{"formula": "HgIn4P4S", "sg": "I-4, #82", "case": "temperature: 300", "xc": "r²SCAN", "lattice contribution to the c-axis thermal conductivity at 300 K from Boltzmann transport theory at the r2SCAN level [W/m-K]": 5.27}
{"formula": "CuVO(SeO3)2", "sg": "P21/c", "xc": "r²SCAN+U", "max. atomic moment [μB]": 0.72, "μ0M [T]": 0.00, "energy change from FM to the most stable non-FM ordering [meV per magnetic atom]": -9}
{"formula": "YPt2Sn", "sg": "P63/mmc", "case": "wavelength: 555, thickness: 200", "xc": "PBEsol, from the optical spectrum", "free-carrier plasma frequency ωp [eV]": 4.78}
{"formula": "Fe2(C2O4)(HPO4)2·4H2O", "sg": "P21/c, #14", "xc": "r²SCAN+U", "K0 [GPa]": 36}
{"formula": "BeP2Si", "sg": "I-42d, #122", "xc": "optB86b-vdW", "net magnetic moment μ [μB/atom]": 0.00}
{"formula": "Tl3AsO4 (thallous arsenate)", "sg": "P63, #173", "xc": "Meep, on r²SCAN with the gap of HSE06", "metalens zone efficiency at 365 nm [%]": 82.7}
{"formula": "bismuth scandium selenide BiSc5Se4", "sg": "Immm, #71", "xc": "r²SCAN+rVV10", "density [g/cm3]": 5.79, "formation energy with respect to competing phases [meV/atom]": 60, "cohesive energy [eV per atom]": 5.03, "D(EF) [per eV per atom]": 0.57}
{"formula": "cesium thulium sulfide CsTmS2", "sg": "R-3m, #166", "xc": "BSE on r²SCAN", "X-ray linear dichroism (XLD) at the sulfur K edge [Mb]": 0.06, "Bethe-Salpeter exciton binding energy Eb of the first S 1s absorption peak [eV]": -4.5}
{"formula": "silver cadmium aluminum sulfide AgCd2AlS4", "sg": "Pmn21, #31", "case": "temperature: 600, bands: hse06, carriers: electrons, doping: 19", "xc": "perturbation theory (r²SCAN)", "ε_inf specified in the AMSET settings": 5.3}
{"formula": "calcium rhodium antimonide Ca2Rh12Sb7", "sg": "P-6, #174", "case": "(21-31) slab", "xc": "r²SCAN", "surface energy [J m⁻²]": 1.33}
{"formula": "AgGaSeTe", "sg": "I212121, #24", "xc": "r²SCAN", "modulus of elasticity in shear [GPa]": 17, "Young's modulus E [GPa]": 46}
{"formula": "byströmite (magnesium antimonate)", "xc": "HSE", "a-axis lattice thermal conductivity at 300 K (BTE, HSE06) [W/m-K]": 26.97, "lattice thermal conductivity along the b axis at 300 K from the Boltzmann transport equation with HSE06 [W/m-K]": 26.97, "κL,c (300 K, BTE, HSE06) [W/m-K]": 32.08, "κ-weighted median phonon MFP (HSE06, BTE, 300 K) [nm]": 104.4, "direction-averaged LTC in the isotopically pure limit at 300 K (phonon BTE at the HSE06 level) [W/m-K]": 29.15, "four-phonon scattering fraction for heat-carrying phonons at 300 K (BTE, HSE06) [%]": 2.5}
{"formula": "neodymium chromium boride NdCrB4", "sg": "Pbam, #55", "case": "(041) slab", "xc": "r²SCAN", "electron work function [eV]": 3.69}
{"formula": "scandium tin telluride Sc2SnTe4", "sg": "Pnma, #62", "case": "temperature: 300, bands: hse06, carriers: holes, doping: 19", "xc": "phonons at Γ and the response to a field (r²SCAN+rVV10)", "effective polar-mode energy Epo [meV]": 14}
{"formula": "scandium silicide Sc2Si", "sg": "Pnma, #62", "xc": "r²SCAN, quasi-harmonic to first order", "mean linear thermal expansion coefficient at 300 K from r2SCAN [ppm/K]": 10.0, "mean linear CTE (300–1000 K, r2SCAN) [ppm/K]": 10.7, "r2SCAN Grüneisen parameter γ at 300 K": 1.32, "r2SCAN thermal pressure coefficient at 300 K [MPa/K]": 2.49}
{"formula": "copper gold ruthenium oxide CuAu2RuO4", "sg": "P2/m, #10", "xc": "r²SCAN+U", "net magnetic moment μ [μB/atom]": 0.12}